Computed values

SOGGA run on YV2Al4 (I4/mmm, tetragonal), (101) facet, 12.3 Å thick finished: electronic density of states near the Fermi level (within about 0.2 eV) = 0.945 states/eV per atom
r2SCAN meta-GGA run on SrRhZn (Pnma, orthorhombic), (010) facet, 9.0 Å thick finished: electronic density of states near the Fermi level (within about 0.2 eV) = 0.402 states/eV per atom
DFT-LDA run on TaPt2 (I4/mmm, tetragonal), (001) facet, 16.8 Å thick finished: electronic density of states near the Fermi level (within about 0.2 eV) = 0.515 states/eV per atom
DFT (PBEsol) run on LiYbPb, (11-20) film, about 10 Å thick, with Ag for the outermost Li (remark: doubtful) finished: electronic density of states near the Fermi level (within about 0.2 eV) = 3.514 states/eV per atom